non-crystalline Al2O3 carrying 7.2 fluorine atoms per nm² of surface, O atom (bonded to Ru, and to Al of the surface) of intact adsorbed RuO4, adsorbed at an areal density of 0.90/nm² by PBEsol ΔSCF on r2SCAN+rVV10 geometries (remark: its lab check passed, but had no case like this; one small patch, and a learned potential made the glass; the surface is metastable, as it has a lower form; less sure, as electrons probably drifted into a level that the hole pulls down) -> O 1s BE (vs. E_vac of the adsorbate-free surface, one-point calibration to experiment) 539.06 eV, ΔBE(O 1s) vs. the substrate peak 1.32 eV